DFT results

AM05 gives CsWBr6 (space group R-3m) (+3% biaxial strain in the (0001) plane) an electronic DOS in a window of about ±0.2 eV centered on the Fermi energy of 1.399 states/eV per atom.
r2SCAN+SOC predicts that TaHfSi (space group Fmmm) (on the lattice of TaNbSi) has an electronic DOS in a window of about ±0.2 eV centered on the Fermi energy of 0.497 states/eV per atom.
r2SCAN+rVV10+SOC gives tetragonal Cd3IrAu2 (space group #123) an electronic DOS in a window of about ±0.2 eV centered on the Fermi energy of 0.401 states/eV per atom.
r2SCAN+rVV10 gives orthorhombic NiAgCu3 (space group #44) ((001) in-plane biaxial strain of +3%) an electronic DOS in a window of about ±0.2 eV centered on the Fermi energy of 0.410 states/eV per atom.
WC predicts that Hf2Zr2CN3 (space group Pmm2) (on the lattice of Hf2Ti2CN3) has an electronic DOS in a window of about ±0.2 eV centered on the Fermi energy of 0.270 states/eV per atom.
TPSS gives A15 W (remark: doubtful) an electronic DOS in a window of about ±0.2 eV centered on the Fermi energy of 0.306 states/eV per atom.
GFN1-xTB (tight binding) predicts that SnGe5C2 (space group Cmm2) (at 6 GPa) (remark: doubtful: it relaxed to a cell whose proportions differ from the given one's by over 8%) has an electronic DOS in a window of about ±0.2 eV centered on the Fermi energy of 0.205 states/eV per atom.
LDA predicts that hexagonal MgSn2 (space group #189) (remark: doubtful) has an electronic DOS in a window of about ±0.2 eV centered on the Fermi energy of 0.456 states/eV per atom.
TASK gives trigonal MgHg2SSe2 (space group #156) an electronic DOS in a window of about ±0.2 eV centered on the Fermi energy of 0.286 states/eV per atom.
r2SCAN gives tetragonal TiMo5Sb2 (space group #115) (at the lattice parameters of TiV5Sb2) an electronic DOS in a window of about ±0.2 eV centered on the Fermi energy of 0.480 states/eV per atom.
r2SCAN gives Nb4Mn (space group I4/m) (+3% biaxial strain in the (001) plane, other dimensions held) an electronic DOS in a window of about ±0.2 eV centered on the Fermi energy of 0.921 states/eV per atom, a strain energy of 36.27 meV atom⁻¹ and a direction-averaged in-plane stress σip (positive for tension) of 10.90 GPa.
HSE06 predicts that Cu5Ge (space group R32) (+1.6% biaxial strain in the (0001) plane) has an electronic DOS in a window of about ±0.2 eV centered on the Fermi energy of 0.248 states/eV per atom, a strain energy of 5.003 meV atom⁻¹ and a direction-averaged in-plane stress σip (positive for tension) of 3.612 GPa.